First-principles data

Ga4Zn2Zr3 (C2/m) by DFT (r2SCAN) → abs. cross section per particle volume (small sphere in water, 400–700 nm) 12 μm²/μm³, abs. cross section per particle volume (small sphere in water, 700–1350 nm) 5.2 μm²/μm³
In5Y3 (Cmcm) by DFT (r2SCAN) → abs. cross section per particle volume (small sphere in water, 400–700 nm) 16 μm²/μm³, abs. cross section per particle volume (small sphere in water, 700–1350 nm) 5.5 μm²/μm³
NbMnB (P-62m) by DFT (r2SCAN) → abs. cross section per particle volume (small sphere in water, 400–700 nm) 6.8 μm²/μm³, abs. cross section per particle volume (small sphere in water, 700–1350 nm) 2.0 μm²/μm³
AlPtLaN (P4/nmm) by DFT (r2SCAN) → abs. cross section per particle volume (small sphere in water, 400–700 nm) 17 μm²/μm³, abs. cross section per particle volume (small sphere in water, 700–1350 nm) 15 μm²/μm³